Simulation summary

formula, symmetry, system, theory, result
CoB2S4O16, P21/c, "(10-1) slab, O (out of 3 O) termination above O, S, a half-occupied layer of O, O, S, BO, 2 O (out of 3 O) and Co", r²SCAN+U, "Co magnetic moment (topmost sites, within atomic spheres) 2.56 Bohr magnetons"
Ba2VSe4, P21/m, "(001) slab, Ba termination above Se", r²SCAN+rVV10, "V magnetic moment (topmost sites, within atomic spheres) 0.80 Bohr magnetons"
CsBa2Cr2F11, I4/mmm, "(103) slab, a half-occupied layer of F termination above 2 F", r²SCAN+U, "Cr magnetic moment (topmost sites, within atomic spheres) 2.31 Bohr magnetons"
Gd5Au2Sb, I4/mcm, "(001) surface, ending in half a plane of Sb over 2 Gd", r2SCAN meta-GGA, "Gd magnetic moment (topmost sites, within atomic spheres) 7.29 Bohr magnetons"
GdCu2Si2, I4/mmm, "(001) slab, a half-occupied layer of Gd termination above Si", r2SCAN meta-GGA, "Gd magnetic moment (topmost sites, within atomic spheres) 7.10 Bohr magnetons"
UTeSe, Pnma, "(100) slab, Te termination above Se", r²SCAN+rVV10, "U magnetic moment (topmost sites, within atomic spheres) 2.24 Bohr magnetons"
Mn3CrS6, R-3, "(10-10) slab, Mn3CrS6 termination above Mn3CrS6", r2SCAN meta-GGA, "Cr magnetic moment (topmost sites, within atomic spheres) 2.76 Bohr magnetons"
Cr3C2, Pnma, "(100) slab, Cr termination above C", r2SCAN meta-GGA, "Cr magnetic moment (topmost sites, within atomic spheres) 2.64 Bohr magnetons"
Fe2CoAl, Immm, "(011) surface, ending in half a plane of Al over Fe", r2SCAN meta-GGA, "Fe magnetic moment (topmost sites, within atomic spheres) 3.03 Bohr magnetons"
Fe2VSe4, C2/m, "(20-1) surface, ending in Se over Se and Fe", r2SCAN meta-GGA, "Fe magnetic moment (topmost sites, within atomic spheres) 3.20 Bohr magnetons; V magnetic moment (topmost sites, within atomic spheres) 1.91 Bohr magnetons"
BaVO3, Pm-3m, "(100) surface, ending in half a plane of VO2 over BaO", r2SCAN meta-GGA, "V magnetic moment (topmost sites, within atomic spheres) 0.65 Bohr magnetons"
monoclinic wolframite-type CuWO4, -, "(011) slab, O termination above Cu", r2SCAN meta-GGA, "Cu magnetic moment (topmost sites, within atomic spheres) 0.63 Bohr magnetons"
BaGd2PdO5, P4/mbm, "(100) slab, Gd termination above 2 O", r2SCAN meta-GGA, "Gd magnetic moment (topmost sites, within atomic spheres) 6.82 Bohr magnetons"
AgCoF3, R-3c, "(10-14) slab, F termination above AgCoF", r²SCAN+U, "Co magnetic moment (topmost sites, within atomic spheres) 2.58 Bohr magnetons"
Na2CuV2O4F6·2H2O, P21/c, "(21-1) slab, O2F2 termination above OFH", r2SCAN meta-GGA, "Cu magnetic moment (topmost sites, within atomic spheres) 0.70 Bohr magnetons"
Mn2AlB2, P4/mbm, "(201) slab, B termination above Mn", r2SCAN meta-GGA, "Mn magnetic moment (topmost sites, within atomic spheres) 2.65 Bohr magnetons"